DFT results

Q: What does r2SCAN on HSE06 geometries give for an interstitial cobalt atom (Coᵢ) in corundum (aluminium oxide) (charge +1, spin 1, about S6 symmetry, nucleus: Al with 6 O at 1.84 to 2.01 Å and 1 Co at 2.18 Å, 2.18 Å from the atom with the most spin, mean of 2 alike) (remark: the isotropic part lacks core polarization)?
A: The isotropic ²⁷Al hyperfine coupling a is -17.1 MHz and the axial ²⁷Al hyperfine coupling b (A∥ = a + 2b) is 0.96 MHz.

Task: estimate the r2SCAN on HSE06 geometries result for a ruthenium dopant on an aluminum site (Ru_Al) in wurtzite aluminium nitride (space group No. 186) (charge 0, spin 1/2, about C1 symmetry, nucleus: Al with 4 N at 1.84 to 1.89 Å, 3.21 Å from the atom with the most spin) (remark: the isotropic part lacks core polarization).
Answer: isotropic ²⁷Al hyperfine coupling a 16.7 MHz and axial ²⁷Al hyperfine coupling b (A∥ = a + 2b) 1.57 MHz